First-principles data

We ran r2SCAN ΔSCF on r2SCAN+rVV10 geometries on a C atom (in C6H5CoO; bonded to H, 2 C and Co; one of 5 alike) of the adsorbed product of the step CoCp(CO)2 → Co(C5H5)(CO)* + CO* on bare Rh(111) surface (surface coverage 1.01 nm⁻²) (remark: not checked against measurements; the product may have lower forms) and found that its initial-state part of the C 1s shift (relative to C bonded to H, 2 C and Co in gaseous CoCp(CO)2, after adding the adsorbate-free surface's work function) is 0.68 eV.
We ran r2SCAN ΔSCF on r2SCAN+rVV10 geometries on a C atom (in a molecule with no bond to the surface; bonded to H and 2 C; one of 5 alike) of intact adsorbed benzaldehyde on surface-hydroxylated (0001) α-Al2O3 (areal density of bridging OH = 15.3 nm⁻²) (surface coverage 0.73 nm⁻²) (remark: not checked against measurements) and found that its initial-state part of the C 1s shift (relative to C bonded to H and 2 C in gaseous benzaldehyde, a mean over 5 such atoms) is -0.17 eV.
We ran r2SCAN ΔSCF on r2SCAN+rVV10 geometries on a C atom (in a molecule with no bond to the surface; bonded to H, O and C) of intact adsorbed benzaldehyde on α-cristobalite SiO2(101) surface with 2.4 OSi(CH3)3 and 2.4 OH groups per nm² (surface coverage 0.61 nm⁻²) (remark: not checked against measurements; one of several forms of this termination; at best metastable, as a reacted form is lower) and found that its initial-state part of the C 1s shift (relative to C bonded to H, O and C in gaseous benzaldehyde) is 0.42 eV.
When a C atom (in C4H10AlO; bonded to 3 H and Al) of the adsorbed product of the step N-H* + AlMe2(OiPr) → N-AlMe(OiPr)* + CH4 on TiN(111) with a complete NH monolayer at the would-be N positions (surface coverage 1.08 nm⁻²) is calculated with r2SCAN ΔSCF on r2SCAN+rVV10 geometries (remark: not checked against measurements; an idealized termination; the product may have lower forms), the initial-state part of the C 1s shift (relative to C bonded to 3 H and Al in gaseous AlMe2(OiPr), after adding the adsorbate-free surface's work function) is -1.32 eV.